Computed values

formula; case; theory; remark; result
aluminium nitride; Br substituting for N, charge state +2, free-carrier scattering neglected, directionally averaged; HSE06 (partly with r²SCAN force constants) + T-matrix and Boltzmann transport; "the same calculation in r2SCAN missed its lab check on dopants that give free carriers; the defect's scattering is probably a little low"; "300 K lattice thermal conductivity at a defect density of 1E17 cm-3 338 W m⁻¹ K⁻¹; lattice thermal conductivity κL (300 K, 1e18 defects/cm³) 325 W m⁻¹ K⁻¹; lattice thermal conductivity at 300 K for a defect concentration of 1 × 10¹⁹ cm⁻³ 258 W m⁻¹ K⁻¹; lattice thermal conductivity κL (300 K, 1e20 defects/cm³) 125 W m⁻¹ K⁻¹; lattice thermal conductivity at 300 K for a defect concentration of 1 × 10²¹ cm⁻³ 41.6 W m⁻¹ K⁻¹"
gaseous Rh(EtCp)(CO)⁻; doublet, anion of: carbonyl(ethylcyclopentadienyl)rhodium; ωB97X-D3(BJ); -; "Hirshfeld charge on Rh 0.03 e; Hirshfeld charge of the ethylcyclopentadienyl group -0.62 e; Hirshfeld charge of the carbonyl ligand -0.41 e; Hirshfeld spin population on the Rh atom 0.76; Hirshfeld spin population on the ethylcyclopentadienyl ligand 0.13; sum of Hirshfeld spin populations on C and O of the carbonyl ligand 0.11"